At the PBEsol against the same structure relaxed again level, pyrite-type osmium ditelluride (compare: structure) shows a PBEsol total energy minus that of the lower structure in the attempt's report of -4 meV atom⁻¹.

According to PBEsol against the same structure, ThNi2 (P6/mmm) (compare: structure) has a PBEsol total energy minus that of the lower structure in the attempt's report of 41 meV atom⁻¹.

At the PBEsol against the same structure relaxed again level, CeCoB4 (Pbam) (compare: structure) shows a PBEsol total energy minus that of the lower structure in the attempt's report of 47 meV atom⁻¹.